When NaAgIn2Se4 in No. 82 is calculated with r²SCAN, the theoretical density is 4.79 g/cc, the energy above the lowest-energy combination of other phases is 14 meV atom⁻¹ and the cohesive energy per atom is 3.12 eV/atom.
When SrFeTeO6 in No. 5 is calculated with r²SCAN, the modulus of rigidity is 46 GPa and the elastic modulus is 119 GPa.
We ran r²SCAN on TmPd15In4 in No. 123 and found that its bulk modulus K is 157 GPa.
When Ba17Ca9PdO27 in Cm is calculated with PBE0, the magnetization M is 0.00 μ_B/atom.
We ran r²SCAN on μ-Ta7Fe6 and found that its average volume per atom is 14.8 Å³ per atom.
We ran the study of a defect (r2SCAN+rVV10, against HSE06's band edges) on interstitial H in ZnS in P6222 and found that its energy of formation of the defect with the Fermi energy at the gap centre, in the growth limit that favours it is 1.60 eV and its E_f(H_i⁺, E_F = E_VBM) is 0.20 eV.
When the (121) surface plane of ZrTi2S in No. 86 is calculated with r²SCAN, the specific surface energy is 1.62 J m⁻².
When Ti2CO in No. 166 is calculated with r²SCAN, the theoretical density is 5.14 g/cc, the energy above the lowest-energy combination of other phases is -9 meV atom⁻¹, the cohesive energy per atom is 6.91 eV/atom and the electronic density of states at the Fermi level N(E_F) is 0.41 per eV per atom.
When Ti2Ni2In in No. 136 is calculated with r²SCAN, the modulus of rigidity is 64 GPa and the elastic modulus is 169 GPa.
When RuZn4 in No. 87 is calculated with r²SCAN (remark: the magnetic order is undecided), the highest magnetic moment on any atom is 0.16 μ_B, the magnetization is 0.02 T, the magnitude of the spin polarization at the Fermi level is 44 % and the energy gain of the FM state over the most stable alternative spin configuration is 4 meV per magnetic atom.
When Li2MnBr6 in R-3 is calculated with r2SCAN+rVV10, the average volume per atom is 24.4 Å³ per atom.
We ran HSEsol on Mg3Zn12SnTe16 in I-4m2 and found that its formation energy per atom is -0.59 eV/atom.
We ran r²SCAN on antiperovskite Sc3SnC and found that its magnetization M is 0.00 μ_B/atom.
When Ti3Ru2 in No. 123 is calculated with r²SCAN, the bulk modulus K is 191 GPa.
We ran r2SCAN+rVV10 on K3GaTe3 in P21/c and found that its average volume per atom is 36.8 Å³ per atom.
We ran r²SCAN on PtSi29N40 in P1 and found that its average volume per atom is 10.5 Å³ per atom.